DFT results

Co2Ni, film, in (001) orientation,, ≈10-Å-thick layer, film plane {100} in the underlying cubic frame; r²SCAN; net spin moment 1.43 μB per atom
BaSrTl2I6 [No. 146]; HSE; formation energy from the elements -1.53 eV atom⁻¹